Computed values

the reaction WOCl4(g) + 5 SiH4(g) → WSi2(s) + 2 SiCl2(g) + SiO(g) + 10 H2(g) was studied in RPBE//rev-vdW-DF2 (remark: this method missed its lab check, putting depositions too far uphill), where its electronic energy of reaction equals 1.49 eV, its Δ_rG at 200 °C, p_i = 1 bar for every gas equals -2.91 eV, its Δ_rG at 300 °C, p_i = 1 bar for every gas equals -3.74 eV and its Δ_rG at 400 °C, p_i = 1 bar for every gas equals -4.59 eV.

Within r2SCAN+rVV10//rev-vdW-DF2, the reaction Co(EtCp)2(g) + 2 SiH2I2(g) → CoSi2(s) + 2 cyclo[C(CHCH3)CHCHCHCH](g) + H2(g) + 4 HI(g) (remark: this method missed its lab check, putting depositions too far uphill) is found to have an electronic energy of reaction of 3.56 eV, a Δ_rG at 200 °C, p_i = 1 bar for every gas of 0.58 eV, a Δ_rG at 300 °C, p_i = 1 bar for every gas of 0.06 eV and a Δ_rG at 400 °C, p_i = 1 bar for every gas of -0.47 eV.

the net ALD reaction Ni(CO)4(g) + 2/3 Si3H8(g) → NiSi2(s) + 8/3 H2(g) + 4 CO(g) was studied in rev-vdW-DF2 (remark: this method missed its lab check, putting depositions too far uphill), where its electronic energy of reaction equals 1.30 eV, its Δ_rG at 200 °C, p_i = 1 bar for every gas equals -1.82 eV, its Δ_rG at 300 °C, p_i = 1 bar for every gas equals -2.41 eV and its Δ_rG at 400 °C, p_i = 1 bar for every gas equals -2.99 eV.

the reaction Ni(EtCp)2(g) + Al(CH3)3(g) → NiAl(s) + 2 cyclo[C(CHCH3)CHCHCHCH](g) + 3/8 CH3CCH(g) + H2(g) + 15/8 CH4(g) was studied in r2SCAN+rVV10//rev-vdW-DF2 (remark: this method missed its lab check, putting depositions too far uphill), where its electronic energy of reaction equals 0.54 eV, its Δ_rG at 200 °C, p_i = 1 bar for every gas equals -1.61 eV, its Δ_rG at 300 °C, p_i = 1 bar for every gas equals -2.00 eV and its Δ_rG at 400 °C, p_i = 1 bar for every gas equals -2.38 eV.

the reaction Ti(N(CH3)2)4(g) + 1/2 [AlI3]2(g) + 3/2 H2(g) → TiAl(s) + 2 HN(CH3)2(g) + 2 CH3NCH2(g) + 3 HI(g) was studied in rev-vdW-DF2 (remark: this method missed its lab check, putting depositions too far uphill), where its electronic energy of reaction equals 6.58 eV, its Δ_rG at 200 °C, p_i = 1 bar for every gas equals 3.49 eV, its Δ_rG at 300 °C, p_i = 1 bar for every gas equals 2.90 eV and its Δ_rG at 400 °C, p_i = 1 bar for every gas equals 2.32 eV.

the reaction RuH2(PF3)4(g) + 3 [AlH(CH3)2]2(g) → RuAl6(s) + 4 PF3(g) + 4 H2(g) + 12 CH3(g) was studied in r2SCAN+rVV10//rev-vdW-DF2 (remark: this method missed its lab check, putting depositions too far uphill), where its electronic energy of reaction equals 22.45 eV, its Δ_rG at 200 °C, p_i = 1 bar for every gas equals 10.44 eV, its Δ_rG at 300 °C, p_i = 1 bar for every gas equals 8.26 eV and its Δ_rG at 400 °C, p_i = 1 bar for every gas equals 6.10 eV.

the reaction Ru(tmm)(CO)3(g) + 7 N2O(g) → Ru(s) + 3 CO2(g) + 4 CO(g) + 3 H2(g) + 7 N2(g) (tmm: trimethylenemethane) was studied in r2SCAN+rVV10//rev-vdW-DF2 (remark: this method missed its lab check, putting depositions too far uphill), where its electronic energy of reaction equals -12.57 eV, its Δ_rG at 200 °C, p_i = 1 bar for every gas equals -19.68 eV, its Δ_rG at 300 °C, p_i = 1 bar for every gas equals -20.94 eV and its Δ_rG at 400 °C, p_i = 1 bar for every gas equals -22.22 eV.

Within optB88-vdW//rev-vdW-DF2, the gas-to-solid reaction forming one TaSi2(s) from TaF5(g) and 13/4 SiH3CH3(g), with 5/4 SiF4(g), 13/4 H2(g) and 13/4 CH4(g) as by-products (remark: this method missed its lab check, putting depositions too far uphill) is found to have an electronic energy of reaction of -3.14 eV, a Δ_rG at 200 °C, p_i = 1 bar for every gas of -4.49 eV, a Δ_rG at 300 °C, p_i = 1 bar for every gas of -4.78 eV and a Δ_rG at 400 °C, p_i = 1 bar for every gas of -5.07 eV.

Within r2SCAN+rVV10//rev-vdW-DF2, the reaction Rh(CH2CHCH2)(CO)2(g) + 6 HCOOH(g) → Rh(s) + 11 CO(g) + 11/2 H2(g) + 3 H2O(g) (remark: this method missed its lab check, putting depositions too far uphill) is found to have an electronic energy of reaction of 11.64 eV, a Δ_rG at 200 °C, p_i = 1 bar for every gas of 1.70 eV, a Δ_rG at 300 °C, p_i = 1 bar for every gas of -0.02 eV and a Δ_rG at 400 °C, p_i = 1 bar for every gas of -1.74 eV.

Within rev-vdW-DF2, the reaction TiBr4(g) + 6 SiH4(g) → TiSi2(s) + 4 SiH3Br(g) + 6 H2(g), per TiBr4 consumed (remark: this method missed its lab check, putting depositions too far uphill) is found to have an electronic energy of reaction of -0.13 eV, a Δ_rG at 200 °C, p_i = 1 bar for every gas of -1.83 eV, a Δ_rG at 300 °C, p_i = 1 bar for every gas of -2.15 eV and a Δ_rG at 400 °C, p_i = 1 bar for every gas of -2.49 eV.

Within r2SCAN+rVV10//rev-vdW-DF2, the reaction MoOCl4(g) + 3 H2(g) → Mo(s) + 4 HCl(g) + H2O(g) (remark: this method missed its lab check, putting depositions too far uphill) is found to have an electronic energy of reaction of 0.69 eV, a Δ_rG at 200 °C, p_i = 1 bar for every gas of 0.04 eV, a Δ_rG at 300 °C, p_i = 1 bar for every gas of -0.13 eV and a Δ_rG at 400 °C, p_i = 1 bar for every gas of -0.30 eV.

the reaction 10/3 RhAl(s) + [RhCl(CO)2]2(g) → 4/3 Al2O3(s) + 2/3 AlCl3(s) + 16/3 Rh(s) + 4 C(s) was studied in RPBE//rev-vdW-DF2 (remark: this method missed its lab check, putting depositions too far uphill), where its electronic energy of reaction equals -6.31 eV, its Δ_rG at 200 °C, p_i = 1 bar for every gas equals -4.34 eV, its Δ_rG at 300 °C, p_i = 1 bar for every gas equals -3.94 eV and its Δ_rG at 400 °C, p_i = 1 bar for every gas equals -3.55 eV.

the reaction Ru(tmm)(CO)3(g) + AlCl3(g) + 1/2 H2(g) → RuAl(s) + 2 C2H2(g) + 3 CO(g) + 3 HCl(g) (tmm: trimethylenemethane) was studied in RPBE//rev-vdW-DF2 (remark: this method missed its lab check, putting depositions too far uphill), where its electronic energy of reaction equals 8.05 eV, its Δ_rG at 200 °C, p_i = 1 bar for every gas equals 3.67 eV, its Δ_rG at 300 °C, p_i = 1 bar for every gas equals 2.86 eV and its Δ_rG at 400 °C, p_i = 1 bar for every gas equals 2.06 eV.

Within optB88-vdW//rev-vdW-DF2, the reaction PtCl2(CO)2(g) + 2 SiH3N(CH3)2(g) → PtSi(s) + 2 CH3NCH2(g) + SiCl2(g) + 2 CO(g) + 4 H2(g) (remark: this method missed its lab check, putting depositions too far uphill) is found to have an electronic energy of reaction of 2.50 eV, a Δ_rG at 200 °C, p_i = 1 bar for every gas of -1.85 eV, a Δ_rG at 300 °C, p_i = 1 bar for every gas of -2.62 eV and a Δ_rG at 400 °C, p_i = 1 bar for every gas of -3.40 eV.

the reaction Co(tmeda)Cl2(g) + 6 SiHCl3(g) → CoSi(s) + tmeda(g) + 5 SiCl4(g) + 3 H2(g) (tmeda: tetramethylethylenediamine) was studied in RPBE//rev-vdW-DF2 (remark: this method missed its lab check, putting depositions too far uphill), where its electronic energy of reaction equals -1.52 eV, its Δ_rG at 200 °C, p_i = 1 bar for every gas equals -2.30 eV, its Δ_rG at 300 °C, p_i = 1 bar for every gas equals -2.42 eV and its Δ_rG at 400 °C, p_i = 1 bar for every gas equals -2.54 eV.

Within optB88-vdW//rev-vdW-DF2, the reaction ScCp2Cl(g) + 12 Al(CH3)2Cl(g) → Al3Sc(s) + 2 AlCp(g) + 6 Al(CH3)Cl2(g) + AlCl(g) + 18 CH3(g) (remark: this method missed its lab check, putting depositions too far uphill) is found to have an electronic energy of reaction of 37.55 eV, a Δ_rG at 200 °C, p_i = 1 bar for every gas of 27.25 eV, a Δ_rG at 300 °C, p_i = 1 bar for every gas of 25.46 eV and a Δ_rG at 400 °C, p_i = 1 bar for every gas of 23.68 eV.

Within RPBE//rev-vdW-DF2, the reaction Ir(C2H4)2(acac)(g) + 3/2 HCHO(g) → Ir(s) + 7/2 C2H4(g) + 7/2 CO(g) + 2 H2(g) (acac: acetylacetonate) (remark: this method missed its lab check, putting depositions too far uphill) is found to have an electronic energy of reaction of 2.78 eV, a Δ_rG at 200 °C, p_i = 1 bar for every gas of -2.56 eV, a Δ_rG at 300 °C, p_i = 1 bar for every gas of -3.51 eV and a Δ_rG at 400 °C, p_i = 1 bar for every gas of -4.47 eV.

Within RPBE//rev-vdW-DF2, the reaction 1/4 CoSi(s) + SiHCl3(g) → 1/4 CoSi2(s) + 3/4 SiCl4(g) + 1/2 H2(g) (remark: not checked against measurements) is found to have an electronic energy of reaction of 0.04 eV, a Δ_rG at 200 °C, p_i = 1 bar for every gas of -0.03 eV, a Δ_rG at 300 °C, p_i = 1 bar for every gas of -0.04 eV and a Δ_rG at 400 °C, p_i = 1 bar for every gas of -0.05 eV.

Within r2SCAN+rVV10//rev-vdW-DF2, the reaction 3 Ir(acac)3(g) + 5/2 Si2H6(g) → Ir3Si5(s) + 9/2 CH3CHCH2(g) + 9 CH2CO(g) + 9/2 C2H4(g) + 9/2 CO2(g) + 15/2 H2(g) (acac: acetylacetonate) (remark: this method missed its lab check, putting depositions too far uphill) is found to have an electronic energy of reaction of 10.66 eV, a Δ_rG at 200 °C, p_i = 1 bar for every gas of -9.40 eV, a Δ_rG at 300 °C, p_i = 1 bar for every gas of -13.13 eV and a Δ_rG at 400 °C, p_i = 1 bar for every gas of -16.84 eV.

the reaction 4 RuAl(s) + [Al(N(CH3)2)3]2(g) → 6 AlN(s) + 4 Ru(s) + 3 C(s) + 9 CH4(g) was studied in RPBE//rev-vdW-DF2 (remark: this method missed its lab check, putting depositions too far uphill), where its electronic energy of reaction equals -12.83 eV, its Δ_rG at 200 °C, p_i = 1 bar for every gas equals -18.16 eV, its Δ_rG at 300 °C, p_i = 1 bar for every gas equals -19.10 eV and its Δ_rG at 400 °C, p_i = 1 bar for every gas equals -20.02 eV.

Within RPBE//rev-vdW-DF2, the reaction Ni(Me-amd)2(g) + 3 SiH2Cl2(g) → NiSi(s) + 2 CH3NC(CH3)NCH2(g) + 2 SiHCl3(g) + 3 H2(g) (Me-amd: N,N'-dimethylacetamidinate) (remark: this method missed its lab check, putting depositions too far uphill) is found to have an electronic energy of reaction of 0.53 eV, a Δ_rG at 200 °C, p_i = 1 bar for every gas of -1.60 eV, a Δ_rG at 300 °C, p_i = 1 bar for every gas of -1.96 eV and a Δ_rG at 400 °C, p_i = 1 bar for every gas of -2.32 eV.

the reaction Nb(CH3O)5(g) + 2 SiH3CH3(g) → NbSi2(s) + 5 HCHO(g) + 9/2 H2(g) + 2 CH4(g) was studied in RPBE//rev-vdW-DF2 (remark: this method missed its lab check, putting depositions too far uphill), where its electronic energy of reaction equals 5.83 eV, its Δ_rG at 200 °C, p_i = 1 bar for every gas equals -0.19 eV, its Δ_rG at 300 °C, p_i = 1 bar for every gas equals -1.24 eV and its Δ_rG at 400 °C, p_i = 1 bar for every gas equals -2.29 eV.

Within optB88-vdW//rev-vdW-DF2, the reaction [NiCl2]2(g) + 4 SiHCl3(g) → Ni2Si(s) + 3 SiCl4(g) + 4 HCl(g) (remark: this method missed its lab check, putting depositions too far uphill) is found to have an electronic energy of reaction of -2.87 eV, a Δ_rG at 200 °C, p_i = 1 bar for every gas of -3.52 eV, a Δ_rG at 300 °C, p_i = 1 bar for every gas of -3.65 eV and a Δ_rG at 400 °C, p_i = 1 bar for every gas of -3.77 eV.

Within RPBE//rev-vdW-DF2, the reaction 7 AlH3(N(CH3)3)(g) + TiF4(g) → Al3Ti(s) + 4 AlH2F(g) + 7 N(CH3)3(g) + 13/2 H2(g) (remark: this method missed its lab check, putting depositions too far uphill) is found to have an electronic energy of reaction of 1.02 eV, a Δ_rG at 200 °C, p_i = 1 bar for every gas of -5.49 eV, a Δ_rG at 300 °C, p_i = 1 bar for every gas of -6.72 eV and a Δ_rG at 400 °C, p_i = 1 bar for every gas of -7.95 eV.